{"formula": "antimony substituted for silicon at the coherent interface between C54-phase TiSi2(001) and oxygen-terminated alpha-quartz SiO2(0001)", "case": "most stable site, one solute atom per 0.59 nm², matched at 1:1 surface cells, rotated by 0.1°, SiO2 strained by -2.9% and -3.4%, with a the shortest axis and c the longest", "xc": "r2SCAN", "remark": "an idealized interface, with no sites tried inside the SiO2", "shortest Sb-Si distance from the solute [Å]": 2.77, "shortest Sb-Ti distance from the solute [Å]": 2.83, "shortest Sb-O distance from the solute [Å]": 3.26, "Bader charge of the Sb solute [e]": -0.47, "Voronoi volume of the Sb solute [Å³]": 20.5}